C3H6Cl6Si3 (P-1) by rVV10 (remark: without LO-TO splitting) → ω_max(Γ) 3022 1/cm
CuIr₃Pt₄ (P4/mmm) by DFT-HSE06 → volume per atom 14.3 Å³ per atom
CuIn₃O (P4/mbm) by DFT (LDA) (remark: without LO-TO splitting) → ω_max(Γ) 197 1/cm
Ge₂H₂S₃ (R3̄), under 6 GPa by GW (G0W0@PBEsol) → computed bandgap 3.03 eV
lanthanum tantalate (Pbca), biaxially strained by +2.4% in the (001) plane, cell otherwise fixed by DFT-HSE06 → computed bandgap 4.51 eV
Cu₂GeSe₄Sr (P3₂21) by MS0 (remark: doubtful: the cell isn't fully relaxed) → volume per atom 24.2 Å³ per atom
Pb₄Si₃Sn₅ (P3m1), under biaxial strain of +1.5% in the (112̄0) plane by DFT-HSE06 → computed bandgap 0.00 eV
AlF₆InPb (P312) by PET-MAD-S 1.6 (machine-learned potential) → formation enthalpy -2.91 eV per atom
Au2Ag6Sb (Immm) by r²SCAN+SOC (remark: doubtful) → density of states within about 0.2 eV of the Fermi energy 0.243 states/eV per atom
GaInSeTe (R3m) by DFT (LDA) → volume per atom 28.7 Å³ per atom
Cu2CdGeSe2Te2 (P1), P1 order with 50% unlike pairs by DFT-HSE06 → computed bandgap 0.00 eV
C26H26S2 (P-1), at 3 GPa by r²SCAN+D3(BJ) (remark: without LO-TO splitting) → ω_max(Γ) 3247 1/cm